Calculated properties

GFN1-xTB (tight binding) gives wurtzite AgI (at 4 GPa) a lowest zone-center optical phonon frequency (negative if imaginary) of 20.30 cm^-1.